First-principles data

r2SCAN on r2SCAN+rVV10 geometries gives a surface Hf atom (bonded to 5 O and N, and to O of the adsorbate; 1.3 Å below the adsorbate-free surface's top heavy atom) beside intact adsorbed H2O2 on HfO2(001) (monoclinic, aminated, 3.8 bridging NH2 + 3.8 bridging OH per nm²) (surface concentration Γ = 0.95 nm⁻²) (remark: the surface is metastable, as it has a lower form) a Hf Bader charge (ground state) of 2.60 e and a final-state partial charge on Hf from Bader analysis, including the charge of the core hole of 2.73 e.